| crystal | space group | functional | density of states within about 0.2 eV of the Fermi level [states/eV per atom] | spin polarisation near the Fermi level [%] | shear modulus (Hill average) [GPa] | Young's modulus (Hill average) [GPa] | elastic constant C11 [GPa] | elastic constant C12 [GPa] |
|---|---|---|---|---|---|---|---|---|
| Cu3V | Pm-3m | HSE06 | 0.266 | -24.37 | 45.48 | 120.3 | 152.1 | 93.49 |